DFT results

Within LDA, CuGaOTe in R3m (at a pressure of 2 GPa) is found to have a density of 7.669 g/cm³, a mean distance to the nearest neighbour of 2.287 Å and a mean distance from the Cu site to its 12 nearest neighbours of 2.819 Å. Al₂TaNbO₈ in I4̄m2 was studied in LDA, where its density equals 6.065 g/cm³, its mean distance to the nearest neighbour equals 1.770 Å, its lattice constant a equals 6.364 Å, its lattice constant c equals 6.162 Å and its mean distance from the Al site to its 4 nearest neighbours equals 1.724 Å. Within PBE+D3(BJ), CuC₂N₂Te₂ in C2/m is found to have a density of 4.376 g/cm³, a mean distance to the nearest neighbour of 1.515 Å, a lattice constant a of 11.48 Å, a lattice constant b of 3.383 Å, a lattice constant c of 7.251 Å and a β of the conventional cell of 92.10 °. Within GGA-PBEsol, potassium bismuth sulfide in Cmmm (ordered, space group P2/m, 67% unlike pairs) is found to have a density of 5.190 g/cm³ and a mean distance to the nearest neighbour of 2.851 Å.